First-principles data

At the r2SCAN+rVV10 level, RuMg2Si2 [No. 12] shows a density of 4.09 g/cm3, an E_compound − E_competing phases of 34 meV per atom, an E_coh of 4.36 eV per atom and a density of states at the Fermi energy of 0.36 per eV per atom. At the r2SCAN+rVV10 level, Sc3SbO [No. 221] shows a density of 5.27 g/cm3, an E_compound − E_competing phases of 214 meV per atom, an E_coh of 5.30 eV per atom and a density of states at the Fermi energy of 1.04 per eV per atom. According to r2SCAN meta-GGA, chromium monosilicide [No. 198] (spin-restricted) has a density of 5.62 g/cm3, an E_coh of 4.20 eV per atom and a density of states at the Fermi energy of 0.955 per eV per atom. As measured, CrSi (B20, P213) has a density of 5.38 g/cm³. According to r2SCAN meta-GGA, ScTaN2 [R-3m] has a density of 9.74 g/cm3, an E_compound − E_competing phases of 149 meV per atom, an E_coh of 7.11 eV per atom and a density of states at the Fermi energy of 0.31 per eV per atom. According to r2SCAN meta-GGA, BiAl2S4 [P4/nnc] has a density of 3.75 g/cm3, an E_compound − E_competing phases of -41 meV per atom and an E_coh of 4.07 eV per atom. At the r2SCAN meta-GGA level, orthorhombic perovskite bismuth indate [No. 33] shows a density of 8.73 g/cm3, an E_compound − E_competing phases of 29 meV per atom and an E_coh of 4.18 eV per atom. At the r2SCAN+rVV10 level, RuSb [No. 62] shows a density of 10.11 g/cm3, an E_compound − E_competing phases of 64 meV per atom, an E_coh of 4.90 eV per atom and a density of states at the Fermi energy of 0.94 per eV per atom. According to r2SCAN+U, Zr2MnO6 [No. 12] has a density of 5.73 g/cm3 and an E_compound − E_competing phases of 124 meV per atom. At the r2SCAN meta-GGA level, palladium selenate [No. 15] shows a density of 4.49 g/cm3, an E_compound − E_competing phases of 77 meV per atom and an E_coh of 3.55 eV per atom. According to r2SCAN+U, Cr3RbO8 [No. 12] has a density of 3.28 g/cm3 and an E_compound − E_competing phases of -28 meV per atom. According to r2SCAN meta-GGA, Sn3Rb [No. 194] has a density of 4.99 g/cm3, an E_compound − E_competing phases of 80 meV per atom, an E_coh of 2.77 eV per atom and a density of states at the Fermi energy of 0.35 per eV per atom. At the r2SCAN+rVV10 level, MgAg2SiTe4 [No. 82] shows a density of 5.26 g/cm3, an E_compound − E_competing phases of 18 meV per atom and an E_coh of 3.18 eV per atom. According to r2SCAN meta-GGA, HfTaC2 [R-3m] has a density of 13.58 g/cm3, an E_compound − E_competing phases of -12 meV per atom, an E_coh of 8.32 eV per atom and a density of states at the Fermi energy of 0.27 per eV per atom. Measurements on Ta0.5Hf0.5C (alloy, rock salt, Fm-3m) find a density of 13.6 g/cm³ (X-ray diffraction). According to r2SCAN meta-GGA, HgPd9Hf2 [No. 123] has a density of 13.16 g/cm3, an E_compound − E_competing phases of -2 meV per atom, an E_coh of 4.87 eV per atom and a density of states at the Fermi energy of 0.28 per eV per atom. According to r2SCAN meta-GGA, RhGdTe [No. 62] has a density of 9.80 g/cm3, an E_compound − E_competing phases of 108 meV per atom, an E_coh of 5.01 eV per atom and a density of states at the Fermi energy of 0.18 per eV per atom. At the r2SCAN meta-GGA level, PrTc4Si2 [Cmmm] shows a density of 8.25 g/cm3, an E_compound − E_competing phases of 24 meV per atom and a density of states at the Fermi energy of 0.80 per eV per atom.